Formula; Symmetry; System; Method; Remark; Result
GaN; P63mc; B on Ga's site at the inversion domain boundary of the type IDB* on (10-10), charge 0; DFT-r2SCAN; -; "Bader charge on B at the site closest to the fault plane 2.20 e; d_min(B–X) at the site nearest the fault plane, X = any neighboring atom 1.647 Å; Q_Bader(B), far from the fault 2.19 e; distance between B and its closest neighboring atom, far from the fault 1.654 Å; ΔV_rel at a site remote from the fault plane -13.2 Å^3"
bare Mo(110) slab; -; NH3 adsorbed, simulation cell cross-section 1.12 nm²; r2SCAN+rVV10; -; "supercell dipole moment change due to adsorption, positive when the positive end points to the vacuum 0.44 e Å; ΔΦ_ads -0.73 eV; vibrational zero-point term in the adsorption energy 0.10 eV; ΔS_ads (harmonic, 250 °C, 1 bar) -128 J/(mol K)"
gas-phase reaction e + BBrI → BBr + I⁺ + 2e; -; -; B2GP-PLYP-D3(BJ)//ωB97X-D3(BJ); not checked against measurements; thermochemical threshold E_th(0 K) 12.34 eV
gaseous YH(vinyl)2; -; name: hydridodivinylyttrium; ωB97X-D3(BJ); -; "center-to-ligand Y-H separation 2.007 Å; center-to-ligand Y-C separation 2.298 Å; angle between two Y–C bonds 123 °; C-Y-H bond angle 117 °"
amorphous phase of In-Ga-Zn-O with 1:3:6 cation stoichiometry; -; "O vacancy (charge +1; the missing O was bonded to 1 Ga and 2 Zn; nearest metals Zn at 1.7 Å, Ga at 1.7 Å, Zn at 2.3 Å, Zn at 2.6 Å and Ga at 3.3 Å)"; DFT-HSE06; "not checked against measurements; a learned potential made the glass"; E_q − ½(E_(q−1) + E_(q+1)) (> 0: charge state q never stable) 1.62 eV
hydroxylated (1̄11) surface of monoclinic HfO₂ with 2.3 terminal OH/nm² and 2.3 bridging OH/nm²; -; "band of the Si-C stretch of CH3 bonded to Si (mixed with the rock of CH3 bonded to Si; 2 modes per cell) at the reacting site after the step O-H* + SiMe2(NMe2)2 → O-SiMe2(NMe2)* + HNMe2, supercell cross-section 1.3 nm²"; rev-vdW-DF2; "such values missed their lab check in r2SCAN+rVV10; the product may have lower forms"; harmonic band position averaged over modes with intensities as weights 666 cm⁻¹
the gas-phase reaction WO2F2 → WO2F + F; -; -; ωB97M-V//PBE0-D3(BJ); -; enthalpy of reaction at 298 K 577.0 kJ/mol
clean RuAl(110); -; "C atom (in C2H5; bonded to 3 H and C, and to Ru of the surface) of reacted ZnEt2 (split into C2H5Zn (on Ru) and C2H5 (on Ru)), coverage 1.00 × 10¹⁴ cm⁻²"; PBEsol ΔSCF on r2SCAN+rVV10 geometries; "not checked against measurements; other products may be lower"; C 1s core-level shift vs. C bonded to 3 H and C in gaseous DEZ (adsorbate-free surface work function added) -0.48 eV
the gas-phase dissociative ionization e⁻ + C4H2 → CHCC⁺ + CH + 2 e⁻; -; parent molecule: butadiyne; PBE0-D3(BJ)//ωB97X-D3(BJ); -; thermochemical threshold E_th(0 K) 18.21 eV
H₃O⁺-assisted In–As bond oxidation by H₂O₂ in aqueous solution for the In(OH)₂(H₂O)-AsH₂ cluster model of InAs; -; 3 additional explicit water molecules, 1 M preassociated etchant, stepwise oxidation; PBE0-D3(BJ)/SMD//B3LYP-D4; "this method missed its lab check; the vibrations don't confirm a saddle; includes the metal's uptake of water; the metal may hold too few waters"; G(TS4) − G(separated reactants) for In-As cleavage at 25 °C -292.4 kJ/mol
α-cristobalite SiO₂(101) with single silanols (one OH per surface Si) at 4.9 per nm²; -; "reaction O-Sn(NMe2)3* → O-Sn(NMe2)(NMeCH2)* + HNMe2 (hydrogen transfer between ligands; following O-H* + Sn(NMe2)4 → O-Sn(NMe2)3* + HNMe2; the grafted Sn is bonded to one O of the surface), periodic surface cell, 1.63 nm²"; r2SCAN+rVV10; -; ΔE_ZPE of activation -0.09 eV
NH₂/NH-terminated β-Si₃N₄(0001) with 6.0 NH₂ nm⁻² and 6.0 NH nm⁻²; -; "N atom (in C4H12HfN2; bonded to 2 C and Hf; one of 2 alike) of the adsorbed product of the step N-H* + N-Hf(NMe2)3* → (N)2Hf(NMe2)2* + HNMe2 (earlier: Hf(NMe2)4 binds at N-H and loses NMe2 as HNMe2), coverage 0.67 × 10¹⁴ cm⁻²"; r2SCAN on r2SCAN+rVV10 geometries; the product may have lower forms; "Bader charge on N in the ground state -1.31 e; Q_Bader of N (final state, incl. core-hole charge) -1.20 e; extra electrons in the adsorbate's Bader volumes with the core hole relative to the ground state (overestimate of charge transfer) 0.19; highest minus lowest initial-state N 1s core-level shift (CLS) among like atoms 0.18 eV"
Al2NiSc; Cmcm; -; RPBE + Boltzmann transport; the same calculation in r2SCAN missed its lab check; "ρ_a(373 K), phonon-limited 17.3 μΩ cm; electrical resistivity due to phonon scattering at 373 K, current along b 31.0 μΩ cm; phonon-limited electrical resistivity along c at 373 K 36.5 μΩ cm; directionally averaged electron-phonon resistivity at 373 K 25.6 μΩ cm"
CNH adsorbed on the Al/Sc-terminated Al₃Sc(111) surface; -; -; r2SCAN+rVV10//rev-vdW-DF2; the same calculation in rev-vdW-DF2 missed its lab check; formation energy relative to CH₄(g), NH₃(g) and H₂(g) 2.07 eV
AlN in the flat-layer P6_3/mmc-type hexagonal structure (planarity imposed), 33.3% of cation sites occupied by In; -; pinned to the wurtzite polymorph's (0001) surface mesh, biaxial in-plane strain of -3%, cation disorder from a single Al₃₂In₁₆N₄₈ SQS; DFT (LDA); not checked against measurements; relative energy (wurtzite film = 0) 685.9 meV per formula unit
NO overlayer on the Al-terminated (110) face of γ-TiAl; -; cell cross-section 1.37 nm^2; rev-vdW-DF2; -; "WF at 0.7 per nm² 4.26 eV; Bader net charge per adsorbed species (mean) at 0.7/nm² -2.10 e; WF at 2.9 per nm² 4.30 eV; Bader net charge per adsorbed species (mean) at 2.9/nm² -2.15 e"
monoclinic (P21/c) Hf0.5Zr0.5O2 with Al on 12.5% of the cation sites, Ti on 6.25% of the cation sites and compensating vacancies on 3.12% of the O sites; -; stress-free, one quasi-random Hf13Zr13Al4Ti2O62 cell; r2SCAN+rVV10; -; "mean Bader charge on Al atoms 2.59 e; mean Bader charge on Hf atoms 2.72 e; mean Bader charge on Zr atoms 2.67 e; mean Bader charge on Ti atoms 2.35 e; mean Bader charge on O atoms -1.37 e"
F_O in a-InGaZnO₄ (cooling rate 270 K/ps); -; O site, original bond lengths 1.84 Å (Ga), 2.05 Å (Zn), 2.14 Å (In), 2.18 Å (Zn); DFT-r2SCAN; "a learned potential made the glass; not checked against measurements; one site in one model"; "ΔE_rxn of O vacancy filling (½F₂ reference, charge 0 → +1, E_F = E_C, negative when favored) -4.76 eV; ΔE_rxn of O vacancy filling (½F₂ reference, charge +2 → +1, E_F = E_C, negative when favored) -5.49 eV"
reactant complex of the gas-phase oxidative addition MoCp(CO)(NO) + HCl → MoHCpCl(CO)(NO); -; S = 0; ωB97X-D3(BJ); -; "r(Cl–H) of the scissile bond 1.29 Å; bond order (Mayer) of the Cl–H bond broken on going from reactants to products 0.94; molybdenum–chlorine distance for the bond that the reaction forms 2.53 Å; Mayer bond index of the Mo-Cl bond that the reaction creates 0.40; molybdenum–hydrogen distance for the bond that the reaction forms 3.17 Å; Mayer bond index of the Mo-H bond that the reaction creates 0.00"
the aqueous cleavage of the Si-Ge bond of Si(OSiH3)2(GeH3)-GeH3 (a cluster model of SiGe under its native oxide) by OH⁻; -; 3 further explicit waters, etchant at 1 mol/L, associative path; LC-ωPBE-D3(BJ)/SMD//B3LYP-D4; "this method missed its lab check; the change with temperature is unreliable; ωB97M-V's barriers for Ge and SiGe are far above those from measured etch rates"; decadic logarithm of the Eyring–Polanyi rate per bond in s⁻¹ at 80 °C with etchant at 1 mol dm⁻³ 4.9
a-Al₂O₃ with an OH site density of 7.2 sites/nm²; -; reaction Hf(NO3)4 → Hf(NO3)3* + NO3*, 1.11 nm² surface unit cell, gas-phase pressure of 10 Pa; transition-state theory on HSE06-D3(BJ)//r2SCAN+rVV10; "r2SCAN+rVV10 missed its lab check on sticking probabilities; a lower path may exist; includes a surface proton's move; one patch of a glass that a learned potential made; other bonds change too; the product can fall back, so it assumes a further step that takes 1 s; the slab has a lower form; with estimated vibrations"; "log10(net TOF / s⁻¹) at 150 °C, without competing reactions -8.0; log10(net TOF / s⁻¹) at 250 °C, without competing reactions -4.6; log10(net TOF / s⁻¹) at 350 °C, without competing reactions -3.8; log10(net TOF / s⁻¹) at 450 °C, without competing reactions -4.3"
gas-phase dissociative ionization e⁻ + SiCl2(SMe2) → SiCl2⁺ + Me2S + 2 e⁻; -; -; r2SCAN-D4//ωB97X-D3(BJ); not checked against measurements; thermochemical threshold E_th(0 K) 10.17 eV
gaseous GeCl3(OSiH3); -; name: trichloro(siloxy)germane; ωB97M-V//ωB97X-D3(BJ); -; ΔE for anion relaxation from the neutral equilibrium structure -1.51 eV
C–H activation step C5H6(a) → C5H5(a) + H(a) on rhodium (211); -; -; harmonic transition-state theory on rev-vdW-DF2; this method missed its lab check on barriers; "200 °C forward rate constant, log10(k/s⁻¹) 8.3; 300 °C forward rate constant, log10(k/s⁻¹) 9.1; 400 °C forward rate constant, log10(k/s⁻¹) 9.7; log10 of the backward rate constant in site⁻¹ s⁻¹ at 300 °C and unit coverages 5.2; log₁₀ of the surface reaction probability per collision from the gas phase at 300 °C 0.0"